First-principles data

1. MnFe3Ni8 in F222, Mo substituting for Fe (next to 12 Ni), 1 in 9: r²SCAN+rVV10 N(E) within ~0.4 eV of EF 0.704 states/eV per atom, DOS spin polarization near EF -49.68 %, net spin magnetic moment per cell 49.87 μ_B, maximum local spin moment 3.599 μ_B
2. MnSnSe4, neutral Se-on-Sn antisite in a sheet, 36-atom cell: LDA work function 5.61 eV
3. ILaTl, substitutional radium on the lanthanum site in a sheet, 1 out of 8: HSE (remark: doubtful) computed largest eigenvalue gap in the neighborhood of the Fermi level 0.490 eV, net spin magnetic moment per cell 0.500 μ_B, maximum local spin moment 0.034 μ_B
4. CoPdPtV in I-4m2, substitutional iridium on the cobalt site, 1 out of 8: BEEF-vdW (remark: doubtful) N(E) within ~0.4 eV of EF 1.026 states/eV per atom, DOS spin polarization near EF -43.99 %, net spin magnetic moment per cell 3.406 μ_B, maximum local spin moment 1.439 μ_B
5. AlHf8 in I4/mmm: GGA-PBEsol N(E) within ~0.2 eV of EF 0.946 states/eV per atom
6. AsBeMgP3Si2 in P1: LDA computed VBM–CBM gap 1.17 eV
7. GeInLa4 in P2_1/m, substitutional potassium on the lanthanum site (next to 2 Ge and 1 In), 1 out of 16: HSE N(E) within ~0.4 eV of EF 0.791 states/eV per atom
8. Sc4SbTeSeS in P2/m: r²SCAN compression modulus 80 GPa
9. S2SeSn6Te3 in C2/m, substitutional bromine on the tellurium site (site 2 of 2), 1 out of 9: HSE (remark: doubtful: it includes the strain energy of another functional's geometry) substitutional energy -0.21 eV
10. (1 0 0) Ba2PSbSn surface in P2_1/m, 7.4-Å-thick slab: GW (G0W0 from r²SCAN) computed VBM–CBM gap 1.46 eV
11. NbMoWPt2Si6 in Cm: optB88-vdW N(E) within ~0.4 eV of EF 0.475 states/eV per atom
12. keatite (SiO2) in P43212, P substituting for Si (site 1 of 2), 1 in 12: r²SCAN substitutional energy 6.27 eV
13. anti-CdI2-type dititanium oxide: GGA-PBEsol atomic volume 11.9 A^3/atom
14. Au2Pd6Pt in C2/m: GGA-PBEsol Debye temperature ΘD from the average sound velocity 256.9 K
15. CaGe4MgO10 in Pmc2_1: r²SCAN+rVV10 (remark: doubtful: it includes the strain energy of another functional's geometry) E_form -2.27 eV atom⁻¹
16. BiClO2Sr in P2_1/m: LDA hole effective mass (harmonic mean over directions) 1.553 m0
17. Ge5La8Rh in I-4: BLYP N(E) within ~0.4 eV of EF 0.637 states/eV per atom
18. (10-10) Ba2F6Mg surface in P-3m1, 9.9-Å-thick slab: HSE computed VBM–CBM gap 6.75 eV
19. Sn2ZnO3 in Pmmn: HISS computed VBM–CBM gap 1.77 eV
20. TiCr2 in Fd-3m: SG4 N(E) within ~0.4 eV of EF 0.676 states/eV per atom
21. manganese aluminum (MnAl) in Pm-3m: PBEsol+DMFT largest long-lived d-shell local moment in the paramagnetic state 1.957 μ_B, max. d-shell μ_inst 2.566 μ_B
22. Lu3Pd4 in R-3: r²SCAN+D3(BJ)-ATM+SOC N(E) within ~0.4 eV of EF 0.444 states/eV per atom
23. pentamolybdenum trisilicide (Mo5Si3) in C2/c, substitutional magnesium on the molybdenum site (15-fold site), 1 out of 20: HSE N(E) within ~0.4 eV of EF 0.440 states/eV per atom
24. As3PS4Y8 in R-3m: r²SCAN unit-cell parameter a 8.026 Å, length of lattice vector c 19.56 Å